Calculated properties

## Si(100)-(2×1):F with one F per dimer atom, etch step (*Ge)(*Si)(*SiF)SiF + HF(g) → (*Si)(*SiF)SiF2 + *GeH (HF breaking the Si-Ge back bond; Ge in place of one of the site's Si neighbours), cell area 1.18 nm²
transition-state theory on rev-vdW-DF2//r2SCAN+rVV10 results
remark: r2SCAN+rVV10 missed its lab check on barriers
log10(r/s⁻¹) for barrier crossing per vacant site from the gas at 1 Torr and 25 °C: -13.9
log10(r/s⁻¹) for barrier crossing per vacant site from the gas at 1 Torr and 250 °C: -6.7
log10(r/s⁻¹) for barrier crossing per vacant site from the gas at 1 Torr and 600 °C: -2.7
log10 of the rate constant in s⁻¹ for passage from the adsorbed state through the TS at 25 °C: -9.6
log10 of the rate constant in s⁻¹ for passage from the adsorbed state through the TS at 250 °C: -0.3
log10 of the rate constant in s⁻¹ for passage from the adsorbed state through the TS at 600 °C: 4.6

## Se atom adsorbed on the surface of a freestanding 1T-ZrSe2 monolayer
HSE06 results
remark: such sites, shapes and spins missed their lab check
net spin magnetic moment (q = +2): 0.0 μ_B
net spin magnetic moment (q = +1): 1 μ_B
net spin magnetic moment (q = 0): 0.0 μ_B
net spin magnetic moment (q = -1): 1 μ_B
net spin magnetic moment (q = -2): 0.0 μ_B

## elementary step AlH(CH3)Cl* → AlH(CH3)* + Cl* at the Al/Sc-terminated (111) surface of Al3Sc
r2SCAN+rVV10//rev-vdW-DF2 results
remark: the same calculation in rev-vdW-DF2 missed its lab check
energy barrier for the surface reaction from the adsorbed initial state: 0.10 eV
transition-state energy referenced to the vapour-phase reactant: -1.77 eV

## single Ir adatom at a B-type step on Ir(111) with Sn in every other edge site
r2SCAN+rVV10 results
remark: this method missed its lab check on metal adatoms; the program warned about an electronic state; the added element's arrangement is assumed; one such structure, met by chance
adsorption energy relative to the gas-phase atom after incorporation into or restructuring of the surface: -7.650 eV